At the PBE level, W3TaMo2B2P2 in Pm (remark: doubtful: it includes the strain energy of another functional's geometry) shows an energy of mixing from W3Mo3B2P2 and W3Ta3B2P2 in the Amm2 structure of 8.430 meV/atom.